PET-OMAD-S (machine-learned potential) predicts that the AlGeNa (100) surface (P4/nmm, No. 129) (t_film = 12.4 Å) has a surface energy of 0.64 J/m².

DFT (PBE) predicts that the (11-20) surface of In2AsSb (R-3m) (4.1 Å film) has a surface energy of 0.33 J/m².

DFT-LDA predicts that the rock-salt LuN (001) surface (t_film = 7.1 Å) (remark: doubtful: it includes the strain energy of another functional's geometry) has a surface energy of 1.49 J/m².

r²SCAN+D3(BJ) predicts that the (001) facet of stranskiite (As2CuO8Zn2) (t_film = 6.3 Å) (remark: doubtful: it includes the strain energy of another functional's geometry) has a surface energy of 0.50 J/m².

r2SCAN meta-GGA predicts that the Ag2S (010) surface (Cmcm, No. 63) (t_film = 10.4 Å) has a surface energy of 0.26 J/m².

PET-OMat-S (machine-learned potential) predicts that the (11-20) surface of CrPtTe2 (P-3m1) (8.3 Å film) has a surface energy of 0.34 J/m².

LDA (VWN) gives the alpha′-Ag3In (111) surface (Pm-3m, No. 221) (t_film = 7.3 Å) (remark: doubtful: it includes the strain energy of another functional's geometry) a surface energy of 1.01 J/m².

PW91 predicts that the (010) surface of WMoGeSi3 (Amm2) (6.9 Å film) (remark: doubtful: it includes the strain energy of another functional's geometry) has a surface energy of 1.99 J/m².